Calculations on orthorhombic V<sub>2</sub>SiO<sub>5</sub> (Fddd) (temperature: 600) with HSE06 yield a share of the heat-carrying phonons' scattering that is by four-phonon collisions at 600 K by the Boltzmann equation in HSE06 of 10.2 % and a free path beyond which half of the heat is carried at 600 K by the Boltzmann equation in HSE06 of 9.0 nm.

With HSE06, we obtain for tetragonal Cr<sub>2</sub>SiO<sub>5</sub> (I4<sub>1</sub>/amd) (temperature: 600) a share of the heat-carrying phonons' scattering that is by four-phonon collisions at 600 K by the Boltzmann equation in HSE06 of 9.3 % and a free path beyond which half of the heat is carried at 600 K by the Boltzmann equation in HSE06 of 27.0 nm.